Computed values

compound	case	theory	result
the gas-phase protolysis Ru(OH)Cl(CO)3 + H2O → Ru(OH)2(CO)3 + HCl	-	ωB97X-D3(BJ)	R_Ru–Cl (reacting bond in reactant 1) 2.34 angstrom; Mayer bond order (MBO) of the reactive Ru–Cl bond in the first reactant 0.89; first reactant's Hirshfeld charge on ruthenium 0.41 e; length of the reacting H–O bond in the second reactant 0.96 angstrom; MBO of the reacting H–O bond in reactant 2 1.00
an intermediate of the gas-phase insertion RuCl2(CO)3 + SiCl2 → Ru(SiCl3)Cl(CO)3	singlet, with both the old and the new bonds	ωB97X-D3(BJ)	Ru-Cl internuclear distance for the bond broken in going from reactants to products 2.56 angstrom; Mayer bond order for the ruthenium–chlorine bond that undergoes cleavage in the reaction 0.40; ruthenium–silicon distance for the bond that the reaction forms 2.29 angstrom; MBO(Ru–Si) for the bond formed during the reaction 0.90; silicon–chlorine distance for the bond that the reaction forms 2.15 angstrom; MBO(Si–Cl) for the bond formed during the reaction 0.88